single Ag atom adsorbed on a suspended 2H-WSe<sub>2</sub> monolayer
functional: r2SCAN+rVV10
remark: such values missed their lab check
transition level above valence band (+1/0): 0.57 eV
transition level below conduction band (+1/0): 1.13 eV
transition level relative to the vacuum level (+1/0): -4.77 eV
transition level above valence band (0/-1): 1.86 eV
transition level below conduction band (0/-1): -0.16 eV
transition level relative to the vacuum level (0/-1): -3.48 eV

GaInO<sub>4</sub>Zn [R3m], F replacing O (F<sub>O</sub>), 3a site, nearest neighbours 1 Ga + 3 Zn, d<sub>avg</sub> = 1.98 Å
functional: HSE06 + a hydrogenic model with r2SCAN's band mass
remark: the host's gap may be too narrow; this method missed its lab check
transition level above valence band (+1/0): 3.01 eV
transition level below conduction band (+1/0): 0.03 eV